Computed values

crystal & space group & case & functional & remark & result \\
\hline
Ga3AlP4 & P3m1 & Si substituting for Ga (site 2 of 3), 8.33% Si & DFT (LDA) & doubtful & total spin moment ms of the cell 0.133 Bohr magnetons; maximum atom-resolved spin moment 0.026 Bohr magnetons \\
NaLuSSe & No. 109 & neutral Na_Lu, 32-atom host supercell & PBE+rVV10L & doubtful: the moment doesn't fit the electron count, so bands are partly filled on this k-mesh & total spin moment ms of the cell 0.846 Bohr magnetons; maximum atom-resolved spin moment 0.083 Bohr magnetons \\
ordered Ga0.625Al0.375N & No. 8 & Cd_Ga (site 3 of 4), 1 out of 10 & DFT-PBEsol & doubtful & total spin moment ms of the cell 0.433 Bohr magnetons; maximum atom-resolved spin moment 0.089 Bohr magnetons \\
Sn3S5Se & No. 156 & P_Se, 1 out of 4 & PBEsol+D3 & doubtful: the moment doesn't fit the electron count, so bands are partly filled on this k-mesh & total spin moment ms of the cell 0.768 Bohr magnetons; maximum atom-resolved spin moment 0.124 Bohr magnetons \\
Al4BAs5 & Cm & Ti substituting for Al (site 3 of 4), 1 in 12 & DFT-PBEsol & doubtful: the moment doesn't fit the electron count, so bands are partly filled on this k-mesh & total spin moment ms of the cell 0.875 Bohr magnetons; maximum atom-resolved spin moment 0.599 Bohr magnetons \\
Cd2SeTe & P3m1 & Sb substituting for Te, 1 in 9 & DFT (r2SCAN) & doubtful: the moment doesn't fit the electron count, so bands are partly filled on this k-mesh & total spin moment ms of the cell 0.500 Bohr magnetons; maximum atom-resolved spin moment 0.100 Bohr magnetons \\
ordered Ga0.5Al0.5N & No. 156 & Cd_Ga, 1 out of 9 & DFT-PBE & - & total spin moment ms of the cell 0.928 Bohr magnetons; maximum atom-resolved spin moment 0.134 Bohr magnetons \\
InScYN3 & No. 156 & Sr_Y, 1 out of 4 & DFT-PBEsol & doubtful & total spin moment ms of the cell 0.171 Bohr magnetons; maximum atom-resolved spin moment 0.014 Bohr magnetons \\
rock salt KCl & No. 225 & S_Cl, 1 out of 16 & DFT-PBEsol & - & total spin moment ms of the cell 1 Bohr magnetons \\
ordered RbBr0.5I0.5 & No. 123 & S_I, 1 out of 8 & DFT-PBEsol & - & total spin moment ms of the cell 1 Bohr magnetons; maximum atom-resolved spin moment 0.421 Bohr magnetons \\
rutile NiF2 & P42/mnm & neutral F vacancy, 24-atom cell & DFT-PBE & doubtful: the moment doesn't fit the electron count, so bands are partly filled on this k-mesh & total spin moment ms of the cell 0.706 Bohr magnetons; maximum atom-resolved spin moment 1.630 Bohr magnetons \\
Zn3Si2GeN6 & No. 157 & Al_Si, 1 out of 6 & DFT (r2SCAN) & doubtful: the moment doesn't fit the electron count, so bands are partly filled on this k-mesh & total spin moment ms of the cell 0.582 Bohr magnetons; maximum atom-resolved spin moment 0.103 Bohr magnetons \\